DFT results

DFT-r2SCAN predicts that CrRhPt (I4mm) has an orbital-resolved DOS at E_F for Cr 3d (eV⁻¹ per Cr atom) of 0.54, an orbital-resolved DOS at E_F for Rh 4d (eV⁻¹ per Rh atom) of 0.73 and an orbital-resolved DOS at E_F for Pt 5d (eV⁻¹ per Pt atom) of 0.33. DFT-r2SCAN predicts that Zr2Ir6B (P4/mmm, No. 123) has an orbital-resolved DOS at E_F for Zr 4d (eV⁻¹ per Zr atom) of 0.082, an orbital-resolved DOS at E_F for Ir 5d (eV⁻¹ per Ir atom) of 0.49 and an orbital-resolved DOS at E_F for B 2p (eV⁻¹ per B atom) of 0.043. DFT-r2SCAN predicts that IrGe (P63/mmc, No. 194) has an orbital-resolved DOS at E_F for Ir 5d (eV⁻¹ per Ir atom) of 0.37, an orbital-resolved DOS at E_F for Ge 4s (eV⁻¹ per Ge atom) of 0.050 and an orbital-resolved DOS at E_F for Ge 4p (eV⁻¹ per Ge atom) of 0.21. DFT-r2SCAN predicts that ScNi3Si2 (C2/m) has an orbital-resolved DOS at E_F for Sc 3d (eV⁻¹ per Sc atom) of 0.61, an orbital-resolved DOS at E_F for Ni 3d (eV⁻¹ per Ni atom) of 0.50 and an orbital-resolved DOS at E_F for Si 3p (eV⁻¹ per Si atom) of 0.33. DFT-r2SCAN predicts that Sc2TaIr5B2 (P4/mbm) has an orbital-resolved DOS at E_F for Sc 3d (eV⁻¹ per Sc atom) of 0.18, an orbital-resolved DOS at E_F for Ta 5d (eV⁻¹ per Ta atom) of 0.36, an orbital-resolved DOS at E_F for Ir 5d (eV⁻¹ per Ir atom) of 0.25 and an orbital-resolved DOS at E_F for B 2p (eV⁻¹ per B atom) of 0.13. DFT-r2SCAN predicts that TiNi12Zn3 (P4/mmm, No. 123) has an orbital-resolved DOS at E_F for Ti 3d (eV⁻¹ per Ti atom) of 0.36, an orbital-resolved DOS at E_F for Ni 3d (eV⁻¹ per Ni atom) of 0.67 and an orbital-resolved DOS at E_F for Zn 3d (eV⁻¹ per Zn atom) of 0.022. DFT-r2SCAN gives V2PtN (R-3m, No. 166) an orbital-resolved DOS at E_F for V 3d (eV⁻¹ per V atom) of 0.86, an orbital-resolved DOS at E_F for Pt 5d (eV⁻¹ per Pt atom) of 0.54 and an orbital-resolved DOS at E_F for N 2p (eV⁻¹ per N atom) of 0.069. DFT-r2SCAN gives RhPd2In6 (P-3m1) an orbital-resolved DOS at E_F for Rh 4d (eV⁻¹ per Rh atom) of 0.56, an orbital-resolved DOS at E_F for Pd 4d (eV⁻¹ per Pd atom) of 0.18, an orbital-resolved DOS at E_F for In 5s (eV⁻¹ per In atom) of 0.069 and an orbital-resolved DOS at E_F for In 5p (eV⁻¹ per In atom) of 0.38. DFT-r2SCAN gives Y5Mg13Cu5 (Cmcm, No. 63) an orbital-resolved DOS at E_F for Y 4d (eV⁻¹ per Y atom) of 1.22 and an orbital-resolved DOS at E_F for Cu 3d (eV⁻¹ per Cu atom) of 0.071. DFT-r2SCAN predicts that Li2AgAl2 (R-3m, No. 166) has an orbital-resolved DOS at E_F for Ag 4d (eV⁻¹ per Ag atom) of 0.029 and an orbital-resolved DOS at E_F for Al 3p (eV⁻¹ per Al atom) of 0.28. DFT-r2SCAN gives MgTiPd (P4/nmm, No. 129) an orbital-resolved DOS at E_F for Ti 3d (eV⁻¹ per Ti atom) of 0.70 and an orbital-resolved DOS at E_F for Pd 4d (eV⁻¹ per Pd atom) of 0.25. DFT-r2SCAN predicts that Y2MgCo (P4/mmm, No. 123) has an orbital-resolved DOS at E_F for Y 4d (eV⁻¹ per Y atom) of 0.43 and an orbital-resolved DOS at E_F for Co 3d (eV⁻¹ per Co atom) of 0.080. DFT-r2SCAN gives UNi5 (F-43m) an orbital-resolved DOS at E_F for U 6d (eV⁻¹ per U atom) of 0.22, an orbital-resolved DOS at E_F for U 5f (eV⁻¹ per U atom) of 1.39 and an orbital-resolved DOS at E_F for Ni 3d (eV⁻¹ per Ni atom) of 0.35. DFT-r2SCAN gives AgIn5Ga4 (P4/mmm) an orbital-resolved DOS at E_F for Ag 4d (eV⁻¹ per Ag atom) of 0.050, an orbital-resolved DOS at E_F for In 5s (eV⁻¹ per In atom) of 0.14, an orbital-resolved DOS at E_F for In 5p (eV⁻¹ per In atom) of 0.30, an orbital-resolved DOS at E_F for Ga 4s (eV⁻¹ per Ga atom) of 0.14 and an orbital-resolved DOS at E_F for Ga 4p (eV⁻¹ per Ga atom) of 0.30. DFT-r2SCAN predicts that CaAu2Zn4 (P42/mnm, No. 136) has an orbital-resolved DOS at E_F for Ca 3d (eV⁻¹ per Ca atom) of 0.39, an orbital-resolved DOS at E_F for Au 5d (eV⁻¹ per Au atom) of 0.045 and an orbital-resolved DOS at E_F for Zn 3d (eV⁻¹ per Zn atom) of 0.006. DFT-r2SCAN predicts that Hf4CS5 (C2/m) has an orbital-resolved DOS at E_F for Hf 5d (eV⁻¹ per Hf atom) of 0.54, an orbital-resolved DOS at E_F for C 2p (eV⁻¹ per C atom) of 0.051 and an orbital-resolved DOS at E_F for S 3p (eV⁻¹ per S atom) of 0.13.